Computed values

r2SCAN run on a regular As-As bond near the interface of Al2O3 on As-terminated In0.5Ga0.5As(001), 1.2 Å into the In0.5Ga0.5As from interface 2, the lower As-terminated (001) face of In0.5Ga0.5As against Al2O3, at a site bonded to 1 Al + 1 As + 1 Ga + 1 In (remark: one site in one model; shallow levels aren't counted; a lower state of another sort isn't counted) finished: stable charge across the gap of In0.5Ga0.5As = 0.00 e